Calculated properties

| Crystal | Symmetry | Functional | Magnetization M [μ_B/atom] |
|---|---|---|---|
| FeRh₃ | #221 | r2SCAN meta-GGA | 0.00 |
| LiTiW₃Si₈N₁₆ | #160 | r2SCAN meta-GGA | 0.00 |
| CsSc₄Se₄S₂ | #10 | r2SCAN meta-GGA | 0.00 |
| LaBi₇Fe₆(BO₃)₁₄ | #148 | r²SCAN+U | 0.00 |